Computed values

According to r2SCAN+rVV10, CsPrCdSe₃ in Cmcm, No. 63 has a formation energy of -1.6 eV per atom.
At the PBE level, UMnC₂ in Pnma, No. 62 shows a formation energy of -0.1 eV per atom.
At the r2SCAN level, PrSeS in P21/c shows a formation energy of -1.9 eV per atom.
At the r2SCAN level, GdBiTe₃ in R3m, No. 160 shows a formation energy of -0.9 eV per atom.
At the PBEsol level, NaGeAsO₅ in C2/c, No. 15 shows a formation energy of -1.6 eV per atom.
At the r2SCAN+rVV10 level, Li₂PdF₆ in C2/m, No. 12 shows a formation energy of -2.3 eV per atom.
At the PBE+U level, double perovskite barium manganese tungstate shows a formation energy of -2.7 eV per atom.
According to r2SCAN, Sc₂Pt₃Zn in P4/nmm, No. 129 has a formation energy of -1.1 eV per atom.
In experiments on K2HgBr4 (phase not stated), the formation enthalpy is -963.6 kJ/mol. According to r2SCAN+rVV10, K2HgBr4 in Fd-3m has a formation energy of -1.3 eV per atom.
According to r2SCAN, ThMnAl in Imma has a formation energy of -0.3 eV per atom.
At the r2SCAN level, NaTiF₄ in Pbcn, No. 60 shows a formation energy of -3.5 eV per atom.
At the r2SCAN level, Ruddlesden-Popper K₃Zn₂F₇ shows a formation energy of -2.9 eV per atom.
According to r2SCAN+rVV10, YVI₆ in R3̄, No. 148 has a formation energy of -1.1 eV per atom.
When MnSe (Fm-3m) is measured, the formation enthalpy is -154.81 kJ/mol. According to r2SCANh, NiAs-type MnSe in P63/mmc has a formation energy of -1.1 eV per atom.
At the r2SCAN level, HfTa₇WCu in P4/nmm, No. 129 shows a formation energy of 0.0 eV per atom.
According to r2SCAN+U, TlNbF₆ in Fm3̄m, No. 225 has a formation energy of -3.1 eV per atom.